monoclinic ZrTi<sub>2</sub>Nb<sub>6</sub> in #12, (1 1 0)-oriented surface, film thickness 8.3 Å; WC; density of states within about 0.2 eV of the Fermi level 1.243 states/eV per atom
orthorhombic TiCoP in #62, (0 1 0)-oriented surface, film thickness 5.3 Å; HSEsol; density of states within about 0.2 eV of the Fermi level 0.421 states/eV per atom
cubic BaBi<sub>3</sub> in #221, (3 1 1)-oriented surface, film thickness 4.6 Å; DFT-PBEsol; density of states within about 0.2 eV of the Fermi level 0.577 states/eV per atom
tetragonal Ti<sub>5</sub>Ru<sub>4</sub>Al in #123, (1 1 0)-oriented surface, film thickness 6.5 Å; HSEsol; density of states within about 0.2 eV of the Fermi level 0.546 states/eV per atom
monoclinic HfTaSe<sub>2</sub>Te<sub>2</sub> in #12, atomically thin sheet, 2 layers thick; HSE06+D3(BJ) (remark: doubtful); density of states within about 0.2 eV of the Fermi level 0.400 states/eV per atom
tetragonal SrNi<sub>2</sub>Ge<sub>2</sub> in #139, (1 0 1)-oriented surface, film thickness 7.6 Å; DFT-PBEsol; density of states within about 0.2 eV of the Fermi level 0.625 states/eV per atom
Rh2NiGe in Fm-3m; hybrid DFT (HSE06) (remark: doubtful: the cells may be in different spin or electronic states, so their differences needn't come from the stated change); density of states within about 0.2 eV of the Fermi level 0.838 states/eV per atom; spin polarisation near the Fermi level -85.08 %; largest spin moment on one atom 1.111 μB
rhombohedral Nb<sub>3</sub>PdS<sub>6</sub> in #148, (11-20)-oriented surface, film thickness 11.6 Å; HSE12s; density of states within about 0.2 eV of the Fermi level 0.251 states/eV per atom
hexagonal CaLaNi<sub>4</sub>Ge<sub>2</sub> in #187, (11-20)-oriented surface, film thickness 10.2 Å; DFT (r2SCAN); density of states within about 0.2 eV of the Fermi level 0.646 states/eV per atom
orthorhombic MnPt<sub>2</sub>Zn<sub>8</sub> in #71, (0 0 1)-oriented surface, film thickness 10.5 Å; hybrid DFT (HSE06) (remark: not the ground state); density of states within about 0.2 eV of the Fermi level 0.309 states/eV per atom; largest spin moment on one atom 4.176 μB
rhombohedral Ba<sub>5</sub>Sr<sub>2</sub> in #166, (11-20)-oriented surface, film thickness 10.2 Å; BEEF-vdW; density of states within about 0.2 eV of the Fermi level 1.359 states/eV per atom
monoclinic Au<sub>4</sub>Sn<sub>2</sub>Bi<sub>3</sub> in #12, (0 1 0)-oriented surface, film thickness 4.2 Å; DFT (r2SCAN); density of states within about 0.2 eV of the Fermi level 0.515 states/eV per atom